Task: estimate the DFT-HSE06 result for a strontium-on-hafnium substitution in monoclinic HfO2 (space group P21/c, monoclinic) (N↑ − N↓ equivalent to 2 μB at q = +2 and 1 μB at q = +1, higher-lying local minimum at q = +1) (remark: the host also self-traps holes; such barriers missed their lab check, and real ones can be far lower).
Answer: classical barrier for hole capture at charge state +1 (configuration-coordinate diagram) 0.12 eV

Q: What does HISS give for Te on O's site in monoclinic ZrO2 (space group P21/c) (on the O site with 4 Zr neighbours at a mean 2.21 Å, net spin 0 μB at charge +4 and 1 μB at charge +3) (remark: it has rearranged away from the named sites; one charge is never the lowest (negative U); an unsure charge correction; such barriers missed their lab check, and real ones can be far lower)?
A: The classical electron-capture energy barrier from the crossing of the configuration-coordinate curves, initial charge +4 is 0.38 eV and the electron capture barrier from Marcus theory (initial charge state +4) is 0.14 eV.

Task: estimate the HISS result for the iridium interstitial in beta-Si3N4 (space group P63/m, hexagonal) (total magnetic moment 1 μB for q = 0 and 0 μB for q = -1) (remark: the carrier changes its orbital on the way; such barriers missed their lab check, and real ones can be far lower).
Answer: classical electron-capture energy barrier from the crossing of the configuration-coordinate curves, initial charge 0 0.47 eV, electron capture barrier from Marcus theory (initial charge state 0) 0.15 eV and E_b (Marcus), hole capture, q = -1 1.11 eV

Q: What does HISS give for the nitrogen interstitial in ZnGaInO4 (space group P2/m, monoclinic) (ordered-cation model, N↑ − N↓ equivalent to 2 μB at q = +1 and 1 μB at q = 0, q = +1 not in its lowest-energy configuration but a metastable one) (remark: one charge is never the lowest (negative U); such barriers missed their lab check, and real ones can be far lower)?
A: The classical electron-capture energy barrier from the crossing of the configuration-coordinate curves, initial charge +1 is 0.00 eV, the electron capture barrier from Marcus theory (initial charge state +1) is 0.00 eV, the classical barrier for hole capture at charge state 0 (configuration-coordinate diagram) is 0.19 eV and the E_b (Marcus), hole capture, q = 0 is 0.11 eV.

Q: What does DFT-r2SCAN give for a potassium-on-gallium substitution in α-GaN (total magnetic moment 1 μB for q = -1 and 0 μB for q = -2) (remark: such barriers missed their lab check, and real ones can be far lower)?
A: The classical electron-capture energy barrier from the crossing of the configuration-coordinate curves, initial charge -1 is 0.15 eV, the electron capture barrier from Marcus theory (initial charge state -1) is 0.34 eV and the E_b (Marcus), hole capture, q = -2 is 0.26 eV.

Q: What does DFT-HSE06 give for a nitrogen–sulfur defect pair (N_i–S_Si) in diamond cubic Si (space group Fd-3m, cubic) (total magnetic moment 0 μB for q = +1 and 1 μB for q = 0) (remark: depends on the cell's size; from an extrapolated curve; such barriers missed their lab check, and real ones can be far lower)?
A: The classical electron-capture energy barrier from the crossing of the configuration-coordinate curves, initial charge +1 is 0.00 eV.

Q: What does HISS give for Mn on La's site in hexagonal La2O3 (space group P-3m1) (net spin 4 μB at charge 0 and 5 μB at charge -1) (remark: a lower electronic state was found; the carrier changes its orbital on the way; one vibration describes it poorly; such barriers missed their lab check, and real ones can be far lower)?
A: The classical electron-capture energy barrier from the crossing of the configuration-coordinate curves, initial charge 0 is 0.09 eV and the electron capture barrier from Marcus theory (initial charge state 0) is 0.09 eV.

Task: estimate the DFT-r2SCAN result for a vacancy–chlorine defect pair (V_C–Cl_C) in 4H-SiC (space group P63mc, hexagonal) (hh configuration (hexagonal C site + hexagonal C site), total magnetic moment 0 μB for q = +1 and 1 μB for q = 0) (remark: the carrier changes its orbital on the way; from an extrapolated curve; such barriers missed their lab check, and real ones can be far lower).
Answer: classical electron-capture energy barrier from the crossing of the configuration-coordinate curves, initial charge +1 0.00 eV